Ga(NH3)H3 (P21/m) by DFT-r2SCAN => Vzz(Ga) 15.85 10²¹ V/m², asymmetry parameter of the electric field gradient at the gallium site 0.13, ν_NQR(⁶⁹Ga) 32.86 MHz, ⁶⁹Ga quadrupolar coupling constant CQ 65.55 MHz